We ran r2SCAN ΔSCF on a bismuth–germanium defect pair (Bi_Si–Ge_Si) in c-Si (charge +1, atom: Bi with 3 Si at 2.62 Å and 1 Ge at 2.66 Å, part of the defect) (remark: such values missed their lab check, which had only other elements; one k-point can split like atoms by about 0.3 eV; the frozen core may make Bi's shifts too large) and found that its core-level Bi 4f binding-energy shift (relative to Bi on Si's site at charge +1) is -0.04 eV, its initial-state part of the Bi 4f shift (relative to Bi on Si's site at charge +1) is -0.03 eV and its final-state (screening) part of the Bi 4f shift (relative to Bi on Si's site at charge +1) is -0.01 eV.
When the gas-phase ion-pair formation e⁻ + SnMe(NH2) → Sn(NH2)⁺ + CH3⁻ + e⁻ is calculated with PBE0-D3(BJ)//ωB97X-D3(BJ) (remark: not checked against measurements), the thermochemical threshold energy at 0 K is 9.11 eV.
When the loss of one F atom from adsorbed PFO to the Rh(211) surface, leaving PO* and F* is calculated with r2SCAN+rVV10//rev-vdW-DF2 (remark: not checked against measurements; the slab's lower magnetic state isn't used), the reaction energy (each species adsorbed separately) is -0.43 eV.
We ran HSE06 on r2SCAN geometries on an O vacancy (charge +1; the missing O was bonded to 4 Zn; nearest metals Zn at 1.8 Å, Zn at 2.2 Å, Zn at 2.2 Å, Zn at 2.5 Å and Zn at 3.3 Å) in amorphous Ga-Zn oxide (Ga:Zn = 1:2) (remark: not checked against measurements; a learned potential made the glass; it may ionize in a larger cell; this form is never the stable one in HSE06) and found that its standard deviation of the whole ESR pattern from In, Ga and H hyperfine splittings is 4.5 mT, its standard deviation of the whole ESR pattern from In, Ga and H hyperfine splittings (without the nucleus that adds most) is 2.5 mT and its participation ratio of the spin (as a share of a cell of about 160 atoms) is 0.076.
We ran ωB97M-V//r2SCAN+rVV10 on dichlorobis(cyclopentadienyl)hafnium adsorbed on β-Si3N4(0001) with 6.0 OH and 6.0 NH per nm² (1.50 nm² cell) (remark: not checked against measurements; the slab has a lower form) and found that its molecular adsorption energy (negative if bound) is -0.90 eV.
When an ordered monolayer of the thiol C6H6S (R-SH → RS* + H*, R = phenyl, H* on a surface anion) on bare m-ZrO₂(1̄11) surface (4.51 molecules per nm², 2 per cell) is calculated with optB88-vdW on rev-vdW-DF2 geometries (remark: this kind of calculation missed its lab check; such changes were mostly too negative; protons moved, so the layer isn't quite the equation's product), the change in work function on coating (the step in the vacuum level, with no band bending) is -1.00 eV.
We ran HSE06 ΔSCF on r2SCAN+rVV10 geometries on an O atom (bonded to C and Sn; accepting an H bond from O; one of 4 alike) of intact adsorbed Sn(OMe)4 on α-Al₂O₃ (0001) (hydroxylated, bridging OH: 15.3 nm⁻²) (coverage 0.73 per nm²) (remark: not checked against measurements) and found that its core-level O 1s binding-energy shift (relative to O bonded to C and Sn in gaseous Sn(OMe)4) is -1.73 eV.
When WCl5 adsorbed on a full inhibitor layer of aniline (bound by aniline → C6H6N* + ½ H2; 2.0 per nm²), less one molecule per cell, on bare W(110) (1.48 nm² cell) is calculated with optB88-vdW//r2SCAN+rVV10 (remark: not checked against measurements), the molecular adsorption energy (negative if bound) is -5.98 eV.
We ran ωB97M-V/SMD//B3LYP-D4 on the oxidation of the Si–H bond in Si(OH)₃-H by peracetic acid in aqueous solution (3 further explicit waters, etchant at 1 mol/L, an alternative to the lowest path found, multistep oxidation) (remark: this method missed its lab check) and found that its Gibbs energy barrier at 25 °C (largest rise from the reactants or any minimum reached first) is 103.2 kJ/mol.
We ran HSE06 (partly with r2SCAN force constants) + T-matrix and Boltzmann transport on hydrogen at an interstitial site in zinc-blende GeSi (No. 216) (ordered model, charge -1, no free-carrier scattering, 1e20 defects/cm³) (remark: the same calculation in r2SCAN missed its lab check on dopants that give free carriers; from a small supercell, whose images affect the defect strongly; the real, disordered material conducts heat much less well) and found that its lattice thermal conductivity at 300 K (free paths limited by boundaries to 20 nm) is 9.25 W/(m K), its lattice thermal conductivity at 300 K (free paths limited by boundaries to 100 nm) is 21.9 W/(m K) and its lattice thermal conductivity at 300 K (free paths limited by boundaries to 1000 nm) is 46.7 W/(m K).
When an indium–nitrogen defect pair (In_Hf–N_O) in monoclinic HfO₂ (charge +1, at a 3-fold site of O, C1 symmetry) is calculated with PBEsol at r2SCAN's lattice, the bond length N-O (at the defect) is 1.394 Å.
We ran DFT (r2SCAN) on V_O defect in the interface region of a-Al₂O₃ on a-In₃GaZn₂O₈ (6.7 Å into the amorphous In3GaZn2O8 from interface 2, total charge +2, reaction: H in the O vacancy + H on a nearby anion → the vacancy + H2) (remark: one path at one site in one model; not checked against measurements) and found that its forward barrier is 0.88 eV.